The reaction Si2H5* + H* → SiH2* + SiH4(g) (elimination from an adsorbed fragment; the group's SiH3 leaves with the other site's H) at two bonded surface atoms (Ge-Si2H5 and Ge-H) on H-covered Ge(110) surface, apart from the reacting sites (1.36 nm² surface cell) was studied in r2SCAN+rVV10 (remark: not checked against measurements; other bonds change too), where its overall reaction energy, products separated equals 1.67 eV, its reaction energy with products still adsorbed equals 1.48 eV and its E_des (product) equals 0.19 eV.
A nearest-neighbor H_i–Sr_Hf pair in monoclinic HfO2 (No. 14) (charge 0, spin 1/2, about C1 symmetry, nucleus: Hf with 7 O at 2.04 to 2.23 Å, 3.06 Å from the atom with the most spin) was studied in r2SCAN on HSE06 geometries (remark: this charge is never the stable one), where its atomic spin population (Voronoi partitioning) equals -0.004 electrons.
Within ωB97M-V/SMD//B3LYP-D4, the aqueous cleavage of the Ga-O bond of Ga(OH)2(H2O)-OSi(OH)3 (a cluster model of a silicate of Ga) by HF (3 further explicit waters, etchant at 1 mol/L, a path on which the metal first binds the new group) (remark: this method missed its lab check; includes the metal's uptake of water; the metal may hold too few waters; forms with a further bridge, which can be much lower, were left out) is found to have a ΔG of the reactant complex vs. separated reactants (25 °C) of -11.9 kJ/mol, a relative Gibbs energy of TS1 (Ga-F formation, 25 °C, separated reactants taken as zero) of 14.0 kJ/mol, a Gibbs free energy at 25 °C of intermediate Int1 (after the metal binds a new ligand other than water, before bond cleavage) referenced to the infinitely separated reactants of -29.1 kJ/mol, a free energy of the hydrogen-transfer transition state TS2 with respect to the isolated reactants at 25 °C of -2.7 kJ/mol, a Gibbs free energy change at 25 °C from the separated reactants to the second intermediate, with the bond intact and a new non-water ligand on the metal center of -14.0 kJ/mol and a G(TS3, Ga-O breaking) − ΣG(isolated reactants) at 25 °C of 0.8 kJ/mol.
Within DFT-HSE06, a Ga_P center in zinc-blende GaP (No. 216) (energetically preferred configuration in each charge state) (remark: not checked against measurements) is found to have a trace of the relaxation volume tensor for q = -2, EF at the VBM of 9.4 Å³, a relaxation volume in charge state -2 with the Fermi level at the conduction band minimum of 15.8 Å³, a rate of change of the formation energy with equibiaxial tensile strain in (001), charge -2, Fermi level at the top of the valence band of -59 meV/% and a first derivative of the defect formation energy with respect to tensile strain, [110] uniaxial stress, q = -2, Fermi level pinned at the top of the valence band of -29 meV/%.